Simulation summary

Q: What does r2SCAN give for TaMo5 [Cmmm]?
A: The softest optical mode frequency at q = 0 (negative if unstable) is 158.3 cm-1.

Task: estimate the HSE06 result for trigonal V-Os compound V$_2$Os [P$\bar{3}$m1, no. 164].
Answer: softest optical mode frequency at q = 0 (negative if unstable) 172.8 cm-1

Task: estimate the HSE06 result for La4Ag3Zn [P4/mmm] (at 8 GPa).
Answer: softest optical mode frequency at q = 0 (negative if unstable) 46.34 cm-1

Task: estimate the HSE06 result for Ag2AuTlTiO4 [P-42m].
Answer: softest optical mode frequency at q = 0 (negative if unstable) -109.4 cm-1

Task: estimate the r2SCAN result for tetragonal BMg$_3$N$_3$ [P4/mmm, no. 123] (-1% biaxial strain in the (001) plane).
Answer: softest optical mode frequency at q = 0 (negative if unstable) 152.8 cm-1, average lattice thermal conductivity at 300 K 21.16 W/m-K, in-plane (⊥ c) lattice thermal conductivity at 300 K 23.98 W/m-K and mean κ$_{lat}$ of the monoisotopic crystal at T = 300 K 21.90 W/m-K

Task: estimate the PBEsol result for orthorhombic In$_2$Ga$_4$AlP$_7$ (indium gallium aluminum phosphide) [Imm2, no. 44] (+2% uniaxial strain along [100]).
Answer: softest optical mode frequency at q = 0 (negative if unstable) 50.92 cm-1

Q: What does MACE-MPA-0 (machine-learned potential) give for Cd2SnPbGe2P2As2 [P1]?
A: The softest optical mode frequency at q = 0 (negative if unstable) is 29.34 cm-1.

Task: estimate the Stillinger-Weber (force field) result for Cd3HgS2Te2 [R3m].
Answer: softest optical mode frequency at q = 0 (negative if unstable) 37.69 cm-1

Task: estimate the PBEsol+SOC result for orthorhombic W-Rh compound WRh [Pmma, no. 51] (remark: doubtful: differences from other cells or methods may come from unequal k-meshes, smearings or other settings).
Answer: softest optical mode frequency at q = 0 (negative if unstable) 92.59 cm-1

Task: estimate the HSE06 result for trigonal Mg$_5$ZnTe$_6$ (magnesium zinc telluride) [P$\bar{3}$1m, no. 162] (-2% uniaxial strain along [0001]).
Answer: softest optical mode frequency at q = 0 (negative if unstable) 55.45 cm-1

Q: What does r2SCAN give for IrNiCu [I4mm] (at 7.5 GPa)?
A: The softest optical mode frequency at q = 0 (negative if unstable) is 150.1 cm-1.

Task: estimate the r2SCAN result for tetragonal V-Ru-Ni-Sn compound V$_2$RuNiSn$_2$ [I$\bar{4}$2d, no. 122].
Answer: softest optical mode frequency at q = 0 (negative if unstable) 83.83 cm-1

Q: What does HSE06 give for rhombohedral AsCuSiTe [R3m, no. 160]?
A: The softest optical mode frequency at q = 0 (negative if unstable) is 51.92 cm-1.

Task: estimate the r2SCAN+D3(BJ) result for monoclinic BrCa$_4$ClH$_6$ [C2/m, no. 12].
Answer: softest optical mode frequency at q = 0 (negative if unstable) 102.4 cm-1, ⟨ε$_∞$⟩ 4.326 and directionally averaged long-wavelength refractive index 2.080

Task: estimate the PBEsol result for monoclinic Pd-Au-In compound Pd$_2$AuIn$_4$ [C2/m, no. 12] (+4.5% shear strain between [010] and [001]) (remark: doubtful: the k-mesh, or the interpolation on it, may be too coarse).
Answer: softest optical mode frequency at q = 0 (negative if unstable) 61.85 cm-1

Q: What does HSE06 give for cubic MoGe (molybdenum germanide) [P2$_1$3, no. 198]?
A: The softest optical mode frequency at q = 0 (negative if unstable) is 58.17 cm-1.